Calculated properties

[r²SCAN+rVV10] hydrogen-passivated Si0.5Ge0.5(100)-2×1 surface with a single H bonded to every dimer atom, etch step (*Ge)(*Si)(*SiH)GeF + HF(g) + H2O(g) → (*Ge)(*Si)GeF2 + *SiH2 + H2O(g) (HF breaking the Ge-Si dimer bond, with H2O as the proton's relay), initial d(Ge–F) = 1.77 Å, d(Ge–Si) = 2.40 and 2.46 Å, d(Ge–Ge) = 2.44 Å at the reacting Ge, cleaved bond 2.46 Å, cell area 1.22 nm² (remark: one random arrangement of the alloy): Ge-F distance at the transition state (a bond that the reaction forms) = 1.90 Å, O-H distance at the transition state (a bond that the reaction forms) = 1.10 Å, Si-H distance at the transition state (a bond that the reaction forms) = 2.17 Å, fluorine–hydrogen separation in the transition state for the bond that breaks = 1.26 angstrom, oxygen–hydrogen separation in the transition state for the bond that breaks = 1.02 angstrom, germanium–silicon separation in the transition state for the bond that breaks = 3.31 angstrom
[r²SCAN+rVV10] Ge(111) with a monolayer of H (one on each outermost Ge atom), etch step (*Ge)GeH2Cl + HF(g) → *GeH + GeH2ClF(g) (HF breaking the last Ge-Ge back bond), 1.25 nm² slab model: Ge-F distance at the transition state (a bond that the reaction forms) = 2.06 Å, Ge-H distance at the transition state (a bond that the reaction forms) = 1.96 Å, fluorine–hydrogen separation in the transition state for the bond that breaks = 1.07 angstrom, scissile Ge–Ge bond length in the transition-state geometry = 2.90 angstrom, transition-state imaginary frequency ν‡ (lower limit) = 442 cm⁻¹